First-principles data

According to HSE06 hybrid DFT, wurtzite Zn0.67Mg0.33O with In on 8.33% of the cation sites and compensating vacancies on 4.17% of the cation sites (stress-free, one quasi-random Zn26Mg16In4O48 cell, single domain) (remark: not checked against measurements) has an elastic stiffness C11 of 193 GPa, an elastic stiffness C12 of 112 GPa, an elastic stiffness C13 of 90 GPa, an elastic stiffness C33 of 108 GPa and an elastic stiffness C44 of 48 GPa.
According to DFT (PBEsol), B-doped wurtzite Ga0.75Sc0.25N with B on 12.5% of cation sites (zero external stress, random alloy modelled by one Ga30Sc12B6N48 SQS, no domain walls) (remark: not checked against measurements) has an elastic stiffness C11 of 263 GPa, an elastic stiffness C12 of 130 GPa, an elastic stiffness C13 of 116 GPa, an elastic stiffness C33 of 236 GPa and an elastic stiffness C44 of 80 GPa.
According to r2SCAN meta-GGA, the polar Pca2₁ phase of ZrO2 with 12.5 cat.% Ti (coherently strained (111) film, +2% biaxial, disorder represented by one Zr28Ti4O64 quasirandom cell, single ferroelectric domain, 1-axis long, 3-axis parallel to the fluorite-referenced polarization) (remark: not checked against measurements; the polar phase is strongly distorted) has an elastic stiffness C11 of 178 GPa, an elastic stiffness C22 of 349 GPa, an elastic stiffness C33 of 343 GPa, an elastic stiffness C23 of 110 GPa, an elastic stiffness C13 of 33 GPa and an elastic stiffness C12 of 67 GPa.
According to r2SCAN meta-GGA, the polar Pca2₁ phase of ZrO2 with 6.25 cat.% Al and compensating vacancies on 1.56% of O sites (coherently strained (001) film, -3% biaxial, disorder represented by one Zr30Al2O63 quasirandom cell, single ferroelectric domain, 1-axis long, 3-axis parallel to the fluorite-referenced polarization) (remark: not checked against measurements) has an elastic stiffness C11 of 409 GPa, an elastic stiffness C22 of 400 GPa, an elastic stiffness C33 of 431 GPa, an elastic stiffness C23 of 160 GPa, an elastic stiffness C13 of 125 GPa and an elastic stiffness C12 of 195 GPa.
According to DFT (PBEsol), Mg-doped wurtzite BeO with Mg on 25% of cation sites (zero external stress, random alloy modelled by one Be36Mg12O48 SQS, no domain walls) (remark: not checked against measurements) has an elastic stiffness C11 of 314 GPa, an elastic stiffness C12 of 124 GPa, an elastic stiffness C13 of 114 GPa, an elastic stiffness C33 of 299 GPa and an elastic stiffness C44 of 99 GPa.
According to DFT (PBEsol), Mg,O-codoped wurtzite AlN with 2.08% of the cation sites occupied by Mg and 2.08% of the anion sites by O (zero external stress, random alloy modelled by one Al47MgN47O SQS, no domain walls) (remark: not checked against measurements) has an elastic stiffness C11 of 371 GPa, an elastic stiffness C12 of 135 GPa, an elastic stiffness C13 of 107 GPa, an elastic stiffness C33 of 344 GPa and an elastic stiffness C44 of 109 GPa.
At the DFT-LDA level, polar orthorhombic (Pca21) ZrO2 with Ba on 3.12% of the cation sites and compensating vacancies on 1.56% of the O sites ((001) film at -3% biaxial strain, one quasi-random Zr31BaO63 cell, single domain, axis 1 the long one and 3 along the polarization as counted from fluorite) (remark: not checked against measurements) shows an elastic stiffness C11 of 446 GPa, an elastic stiffness C22 of 348 GPa, an elastic stiffness C33 of 389 GPa, an elastic stiffness C23 of 145 GPa, an elastic stiffness C13 of 149 GPa and an elastic stiffness C12 of 213 GPa.
According to r2SCAN+rVV10, Be-Ti co-doped wurtzite GaN with 4.17% Be and 4.17% Ti on the cation sites (zero external stress, random alloy modelled by one Ga44Be2Ti2N48 SQS, no domain walls) (remark: not checked against measurements) has an elastic stiffness C11 of 356 GPa, an elastic stiffness C12 of 136 GPa, an elastic stiffness C13 of 102 GPa, an elastic stiffness C33 of 389 GPa and an elastic stiffness C44 of 95 GPa.
At the r2SCAN meta-GGA level, Hf,C-codoped wurtzite Al0.75Sc0.25N with 8.33% of the cation sites occupied by Hf and 8.33% of the anion sites by C (zero external stress, random alloy modelled by one Al32Sc12Hf4C4N44 SQS, no domain walls) (remark: not checked against measurements) shows an elastic stiffness C11 of 309 GPa, an elastic stiffness C12 of 153 GPa, an elastic stiffness C13 of 127 GPa, an elastic stiffness C33 of 230 GPa and an elastic stiffness C44 of 108 GPa.
According to DFT (PBEsol), polar orthorhombic (Pca21) HfO2 with La on 3.12% of the cation sites and Ta on 3.12% of the cation sites (fully relaxed, one Hf30LaTaO64 special quasirandom structure (SQS), single-domain, x_1 along the long axis and x_3 along P, with P referenced to fluorite) (remark: not checked against measurements) has an elastic stiffness C11 of 371 GPa, an elastic stiffness C22 of 391 GPa, an elastic stiffness C33 of 375 GPa, an elastic stiffness C23 of 132 GPa, an elastic stiffness C13 of 114 GPa and an elastic stiffness C12 of 148 GPa.
At the r2SCAN meta-GGA level, Gd-doped wurtzite AlN with Gd on 16.7% of cation sites ((0001) film, -1% biaxial strain, one Al40Gd8N48 SQS, single-domain) (remark: not checked against measurements) shows an elastic stiffness C11 of 323 GPa, an elastic stiffness C12 of 144 GPa, an elastic stiffness C13 of 116 GPa, an elastic stiffness C33 of 318 GPa and an elastic stiffness C44 of 88 GPa.
At the DFT-LDA level, the polar Pca2₁ phase of ZrO2 with 3.12 cat.% Ca and compensating vacancies on 1.56% of O sites (coherently strained (111) film, -1% biaxial, disorder represented by one Zr31CaO63 quasirandom cell, single ferroelectric domain, 1-axis long, 3-axis parallel to the fluorite-referenced polarization) (remark: not checked against measurements) shows an elastic stiffness C11 of 404 GPa, an elastic stiffness C22 of 385 GPa, an elastic stiffness C33 of 369 GPa, an elastic stiffness C23 of 134 GPa, an elastic stiffness C13 of 140 GPa and an elastic stiffness C12 of 175 GPa.
At the r2SCAN+rVV10 level, wurtzite GaN with Mg on 16.7% of the cation sites and Ti on 16.7% of the cation sites ((0001) film at 0% biaxial strain, one quasi-random Ga32Mg8Ti8N48 cell, single domain) (remark: not checked against measurements) shows an elastic stiffness C11 of 304 GPa, an elastic stiffness C12 of 133 GPa, an elastic stiffness C13 of 111 GPa, an elastic stiffness C33 of 291 GPa and an elastic stiffness C44 of 81 GPa.
According to r2SCAN+rVV10, Gd-doped wurtzite Al0.67Sc0.33N with Gd on 4.17% of cation sites (zero external stress, random alloy modelled by one Al30Sc16Gd2N48 SQS, no domain walls) (remark: not checked against measurements) has an elastic stiffness C11 of 296 GPa, an elastic stiffness C12 of 150 GPa, an elastic stiffness C13 of 132 GPa, an elastic stiffness C33 of 199 GPa and an elastic stiffness C44 of 99 GPa.
According to r2SCAN+rVV10, the polar Pca2₁ phase of HfO2 with 18.8 cat.% Sn (fully relaxed, one Hf26Sn6O64 special quasirandom structure (SQS), single-domain, x_1 along the long axis and x_3 along P, with P referenced to fluorite) (remark: not checked against measurements) has an elastic stiffness C11 of 263 GPa, an elastic stiffness C22 of 392 GPa, an elastic stiffness C33 of 371 GPa, an elastic stiffness C23 of 112 GPa, an elastic stiffness C13 of 45 GPa and an elastic stiffness C12 of 103 GPa.
According to DFT-LDA, Zn-Ge co-doped wurtzite AlN with 4.17% Zn and 4.17% Ge on the cation sites (zero external stress, random alloy modelled by one Al44Zn2Ge2N48 SQS, no domain walls) (remark: not checked against measurements) has an elastic stiffness C11 of 389 GPa, an elastic stiffness C12 of 142 GPa, an elastic stiffness C13 of 111 GPa, an elastic stiffness C33 of 373 GPa and an elastic stiffness C44 of 112 GPa.